With LDA, we obtain for the (100) surface of AgPdCaSi2 [I-4m2] (slab thickness = 8.4 Å) (remark: doubtful) a DOS within ~0.2 eV of EF of 0.507 states/eV per atom. With PBEsol, we obtain for Ag substituting for Ni in δ-Al3Ni2 [P-3m1] (1 in 12) a substitution energy of 1.53 eV. Calculations on the point defect Ga_Sn in TlSnCl3 (thallium trichlorostannate) [R3c] (1/6 substitution) with PBEsol (remark: doubtful: the moment doesn't fit the electron count, so bands are partly filled on this k-mesh) yield a total spin magnetic moment of the cell of 0.556 μB and a largest local magnetic moment (spin contribution) of 0.167 μB. Calculations on a 2D sheet of La2GeI2 [R-3m] (2 layers thick) with HISS yield an electron affinity of 4.46 eV. Calculations on AgAu4Pd4 [I4/mmm] with PBEsol yield a lowest zone-center optical phonon frequency (negative if imaginary) of 82.47 cm^-1. With PBEsol, we obtain for CaMg5AlIn [C2/c] a formation enthalpy of -0.12 eV per atom. Calculations on Ag4Au8YLa [P4/mmm] with r²SCAN-L yield a DOS within ~0.4 eV of EF of 0.458 states/eV per atom. With rVV10, we obtain for the point defect Bi_Se (next to 3 Zr) in PtZrSe2Te2 [P3m1] (1/8 substitution) a DOS within ~0.4 eV of EF of 0.285 states/eV per atom. Calculations on the (010) surface of Bi3AsS3 [P21/m] (slab thickness = 10.3 Å) with LDA (remark: doubtful: it includes the strain energy of another functional's geometry) yield a surface energy of 0.58 J/m2. With HSE06+D3, we obtain for a 2D sheet of NbS2H [R3m] (3 layers thick) a calculated smallest direct gap of 2.886 eV. With rev-vdW-DF2, we obtain for ordered Zr0.5Ti0.5Te2 [C2/m] a formation enthalpy of -0.80 eV per atom. Calculations on Ga7P3Sb4 [Cm] with r2SCAN yield a cell length a of 7.164 angstrom, a lattice parameter b of 4.136 angstrom and a unit cell dimension c of 23.80 angstrom. With r2SCAN, we obtain for Mn6CoNiP8 [Cm] (remark: doubtful: it includes the strain energy of another functional's geometry) a formation enthalpy of -0.46 eV per atom. Calculations on the (001) surface of MoW5V6 [Immm] (slab thickness = 12.9 Å) with BEEF-vdW yield a work function φ of 4.95 eV. Experiment gives Ga2Te3 (F-43m) a band gap of 1.1 eV (298 K). With HSE06, we obtain for Ga2Te3 (digallium tritelluride) [Cc] a calculated band gap Eg of 1.38 eV. Calculations on a neutral Sn vacancy in Pd5Sn [R32] (24-atom cell, Sn-rich) with PET-MAD-S 1.6 (machine-learned potential) yield a formation energy E_f of 3.51 eV. Calculations on Ir6Co2RhTi3 [P2/m] with PBEsol yield a V/N of 13.4 A^3/atom. With PET-OMAD-S (machine-learned potential), we obtain for GaW4Ta2B7 [C2] a formation enthalpy of -0.28 eV per atom. With PBEsol, we obtain for Ge substituting for Al in SrAl2S4 [Cccm] (1 in 12) a substitution energy of 2.91 eV. With rev-vdW-DF2, we obtain for a 2D sheet of TaHf2Se6 [C2/m] (number of layers: 1) a cleaving energy of 0.33 J/m2. With HISS, we obtain for CrSrBaO4 [P21/m] a calculated band gap Eg of 4.40 eV. With r2SCAN, we obtain for the point defect Vac_Cu⁰ in CuRb2F5 [P4/mmm] (32-atom simulation cell) an average nearest-neighbor outward relaxation at the defect site of 0.995 angstrom and a largest displacement magnitude among host-lattice atoms of 1.474 angstrom. Calculations on Pd6Y2B [R-3m] with PBEsol yield a calculated band gap Eg of 0.00 eV. Calculations on the (100) surface of MgSrSi [Pnma] (slab thickness = 15.5 Å) with HSE12s yield a calculated smallest direct gap of 0.208 eV. With r2SCAN, we obtain for the point defect Mo_Ni in B2 nickel monoaluminide [Pm-3m] (1/16 substitution) a cell length a of 2.884 angstrom, an average bond length at the dopant site (8 nearest neighbors) of 2.557 angstrom and a change in average atomic volume of 2.213 %. Calculations on the (110) surface of RuWTi2 [P4/mmm] (slab thickness = 4.3 Å) with MS0 yield a work function φ of 4.12 eV. Calculations on BiBaLiCl6 [P312] with r2SCAN (remark: doubtful) yield a harmonic mean of the directional hole effective masses of 2.923 m0. With PBEsol, we obtain for RuCo3Cr12 [Fm-3] a DOS within ~0.4 eV of EF of 1.315 states/eV per atom, a spin polarization around the Fermi energy of -1.26 %, a largest local magnetic moment (spin contribution) of 0.861 μB and an E_mix (ref. Cr3Ru and Cr3Co, both Pm-3n) of 3.760 meV atom⁻¹. Calculations on a 2D sheet of AgSeO3 [P21/m] (number of layers: 1) with r²SCAN+D3(BJ) yield a cleaving energy of 0.60 J/m2. With WC, we obtain for the (110) surface of B2NP [Pmc21] (slab thickness = 7.5 Å) an electron affinity of 4.11 eV. With PBEsol, we obtain for the (001) surface of KMnCl3 (potassium manganese trichloride) [P21/m] (slab thickness = 8.0 Å) (remark: not the ground state) a surface energy of 0.06 J/m2. Calculations on the (010) surface of Cd3S2Se [Fdd2] (6.3 Å film) with PBEsol yield a calculated band gap Eg of 1.69 eV.